First-principles data

PET-OMAD-S (machine-learned potential) gives a Cd_{Al} center (next to 2 Ir and 6 Rh) in IrRh2Al3 (C2/m, no. 12) (1 in 12) a substitutional energy of 2.18 eV. r2SCAN predicts that TaN(10-10) (P6_3/mmc, no. 194) (10.1 Å film) (remark: doubtful: it includes the strain energy of another functional's geometry) has a specific surface energy of 1.84 J/m^2. PBE+D3(BJ) gives WCSe (Pmn2_1, no. 31) a density of states within about 0.2 eV of the Fermi energy of 0.343 states/eV per atom. When bulk SnTe (NaCl type, Fm-3m) is measured, the band gap is 0.18 eV (300 K). HSEsol gives beta-SnTe(001) (18.9 Å film) (remark: doubtful: the step to a band edge, which was taken from another method's bands, may not hold here) a calculated electronic band gap of 0.45 eV.